We ran r²SCAN on monoclinic intermetallic CaLaAu2 (P21/m) and found that its electrons per atom (filled shells, La 5d) is 2.5, its band centre from the Fermi level (filled shells, La 5d) is -2.27 eV, its electrons per atom (filled shells, La 4f) is 0.2, its band centre from the Fermi level (filled shells, La 4f) is -2.58 eV, its electrons per atom (filled shells, Au 5d) is 9.7 and its band centre from the Fermi level (filled shells, Au 5d) is -4.92 eV.

We ran r²SCAN on tetragonal CuBaAsF (P4/nmm) and found that its electrons per atom (filled shells, As 4p) is 4.3, its band centre from the Fermi level (filled shells, As 4p) is -2.69 eV, its electrons per atom (filled shells, F 2p) is 5.7 and its band centre from the Fermi level (filled shells, F 2p) is -5.63 eV.

We ran r²SCAN on orthorhombic barium aluminum silicide (BaAl2Si2) (Pnma) and found that its electrons per atom (filled shells, Ba 5p) is 5.9, its band centre from the Fermi level (filled shells, Ba 5p) is -13.99 eV, its electrons per atom (filled shells, Al 3p) is 2.1, its band centre from the Fermi level (filled shells, Al 3p) is -4.12 eV, its electrons per atom (filled shells, Si 3p) is 3.4 and its band centre from the Fermi level (filled shells, Si 3p) is -2.78 eV.

When Nd2MgTiO6 (P21/c) is calculated with r²SCAN, the electrons per atom (filled shells, Nd 5d) is 1.2, the band centre from the valence band top (filled shells, Nd 5d) is -2.37 eV, the electrons per atom (filled shells, Ti 3d) is 1.9, the band centre from the valence band top (filled shells, Ti 3d) is -2.81 eV, the electrons per atom (filled shells, O 2p) is 5.0 and the band centre from the valence band top (filled shells, O 2p) is -1.74 eV.

When La3Pt7Cu2 (R-3m) is calculated with r²SCAN, the electrons per atom (filled shells, Cu 3d) is 9.7 and the band centre from the Fermi level (filled shells, Cu 3d) is -2.82 eV.

We ran r²SCAN on monoclinic silver zinc zirconium fluoride (Ag2ZnZr2F14) (C2/m) and found that its electrons per atom (filled shells, Ag 4d) is 9.3, its band centre from the valence band top (filled shells, Ag 4d) is -2.05 eV, its electrons per atom (filled shells, Zn 3d) is 10, its band centre from the valence band top (filled shells, Zn 3d) is -3.11 eV, its electrons per atom (filled shells, Zr 4d) is 1.5 and its band centre from the valence band top (filled shells, Zr 4d) is -4.24 eV.

When orthorhombic zinc tin oxide (Zn3Sn2O7) (Cmc21) is calculated with r²SCAN, the electrons per atom (filled shells, Zn 3d) is 9.9, the band centre from the valence band top (filled shells, Zn 3d) is -4.30 eV, the electrons per atom (filled shells, Sn 5s) is 0.6, the band centre from the valence band top (filled shells, Sn 5s) is -6.60 eV, the electrons per atom (filled shells, Sn 5p) is 0.9 and the band centre from the valence band top (filled shells, Sn 5p) is -4.11 eV.

When orthorhombic zirconium phosphide (Zr2P) (Pnma) is calculated with r²SCAN, the electrons per atom (filled shells, Zr 4d) is 3.2, the band centre from the Fermi level (filled shells, Zr 4d) is -1.74 eV, the electrons per atom (filled shells, P 3p) is 3.7 and the band centre from the Fermi level (filled shells, P 3p) is -3.85 eV.

We ran r2SCAN+rVV10 on triclinic C13H13N5S (P-1) and found that its electrons per atom (filled shells, C 2p) is 2.6, its band centre from the valence band top (filled shells, C 2p) is -5.15 eV, its electrons per atom (filled shells, H 1s) is 0.6, its band centre from the valence band top (filled shells, H 1s) is -6.28 eV, its electrons per atom (filled shells, N 2p) is 3.5 and its band centre from the valence band top (filled shells, N 2p) is -4.31 eV.

When triclinic C5H11Cl2O3V (P-1) is calculated with r2SCAN+rVV10, the electrons per atom (filled shells, O 2p) is 4.4, the band centre from the valence band top (filled shells, O 2p) is -3.07 eV, the electrons per atom (filled shells, Cl 3p) is 5.4 and the band centre from the valence band top (filled shells, Cl 3p) is -1.76 eV.

We ran r²SCAN on tetragonal intermetallic La2IrIn (P4/mmm) and found that its electrons per atom (filled shells, La 5d) is 2.1, its band centre from the Fermi level (filled shells, La 5d) is -2.45 eV, its electrons per atom (filled shells, La 4f) is 0.2, its band centre from the Fermi level (filled shells, La 4f) is -1.79 eV, its electrons per atom (filled shells, Ir 5d) is 8.0 and its band centre from the Fermi level (filled shells, Ir 5d) is -2.47 eV.

When monoclinic Ge2P2Se6 (Pc) is calculated with r2SCAN+rVV10, the electrons per atom (filled shells, Ge 4s) is 1.9, the band centre from the valence band top (filled shells, Ge 4s) is -6.38 eV, the electrons per atom (filled shells, Ge 4p) is 1.9, the electrons per atom (filled shells, P 3p) is 3.0, the electrons per atom (filled shells, Se 4p) is 4.3 and the band centre from the valence band top (filled shells, Se 4p) is -2.53 eV.

We ran r²SCAN on YPdPtAl (P63mc) and found that its electrons per atom (filled shells, Al 3p) is 2.2 and its band centre from the Fermi level (filled shells, Al 3p) is -3.32 eV.

When skutterudite Pt4BaGe12 is calculated with r²SCAN, the electrons per atom (filled shells, Ge 4p) is 2.6 and the band centre from the Fermi level (filled shells, Ge 4p) is -3.12 eV.

We ran r²SCAN on Sc2Mg2Fe (I4/mmm) and found that its electrons per atom (filled shells, Sc 3d) is 2.0, its band centre from the Fermi level (filled shells, Sc 3d) is -1.31 eV, its electrons per atom (filled shells, Fe 3d) is 6.8 and its band centre from the Fermi level (filled shells, Fe 3d) is -1.94 eV.

When L10 CuNi is calculated with r²SCAN, the electrons per atom (filled shells, Ni 3d) is 8.9, the band centre from the Fermi level (filled shells, Ni 3d) is -1.52 eV, the electrons per atom (filled shells, Cu 3d) is 9.7 and the band centre from the Fermi level (filled shells, Cu 3d) is -3.02 eV.